Simulation summary

Mg2Si2As3P in #5
functional: r2SCAN meta-GGA
C11: 110 GPa
C12: 54.3 GPa
C13: 35.3 GPa
C22: 112 GPa
C23: 50.0 GPa
C33: 124 GPa

YScCr2O6 in #146
functional: r²SCAN+U
C11: 342 GPa
C12: 167 GPa
C13: 120 GPa
C33: 207 GPa
C44: 106 GPa
C14: -12.0 GPa

Zr3Ir2PdZnIn2 in #38
functional: r2SCAN meta-GGA
C11: 149 GPa
C12: 127 GPa
C13: 132 GPa
C22: 229 GPa
C23: 115 GPa
C33: 237 GPa

FeSb2Se4 in C2/m
functional: r²SCAN+rVV10
C44: 1.1 GPa
C55: 15.8 GPa
C66: 37.7 GPa
C15: 3.4 GPa
C25: 0.1 GPa
C35: 0.3 GPa